DFT results

We ran HSE06 + spin-orbit coupling on electrons in SrMg3Si2 (space group C2/m) and found that its 600 K Seebeck coefficient when doped to 1e+18 carriers per cubic centimeter is 25 μV/K, its 600 K Seebeck coefficient when doped to 1e+19 carriers per cubic centimeter is 26 μV/K, its 600 K Seebeck coefficient when doped to 1e+20 carriers per cubic centimeter is 27 μV/K and its 600 K Seebeck coefficient when doped to 1e+21 carriers per cubic centimeter is 46 μV/K.
We ran r²SCAN and r²SCAN+rVV10 on tin sulfide (Sn2S3) (space group P21/m) and found that its frequency of the highest polar LO mode is 326 1/cm.
When p-type carriers in ordered LiTa0.125Nb0.875O3 (space group R3) is calculated with HSE06 + spin-orbit coupling, the 300 K Seebeck coefficient when doped to 1e+18 carriers per cubic centimeter is 702 μV/K, the 300 K Seebeck coefficient when doped to 1e+19 carriers per cubic centimeter is 504 μV/K, the 300 K Seebeck coefficient when doped to 1e+20 carriers per cubic centimeter is 311 μV/K and the 300 K Seebeck coefficient when doped to 1e+21 carriers per cubic centimeter is 142 μV/K.
When Hg2CdTeSe2 (space group Cmc21) is calculated with r²SCAN + spin-orbit coupling (remark: The undoped crystal's own electrons and holes change the coefficient by 10 μV/K or more up to 10¹⁹ per cm³ at 300 K, up to 10²⁰ at 600 K and up to 10²⁰ at 900 K, and the second set's often at heavier doping and lower temperature too. Those values, of which some even have their sign reversed, hang on the gap, and on giving electrons and holes the same relaxation time. r2SCAN usually makes a gap too narrow. HSE06 gives these bands a gap of 0.29 eV), the thermoelectric power of the undoped crystal parallel to the a axis at room temperature is -82 μV/K, the thermoelectric power of the undoped crystal parallel to the a axis at 600 K is -80 μV/K, the thermoelectric power of the undoped crystal parallel to the a axis at 900 K is -76 μV/K, the Seebeck coefficient Sb of the undoped material at room temperature is -80 μV/K, the Seebeck coefficient Sb of the undoped material at 600 K is -77 μV/K and the Seebeck coefficient Sb of the undoped material at 900 K is -75 μV/K.